First-principles data

compound; space group; system; theory; N(E) within ~0.4 eV of E_F [states/eV per atom]
Th2Pd2In; P4/mbm; neutral Th-on-In antisite, 30-atom cell; DFT-PBEsol; 0.808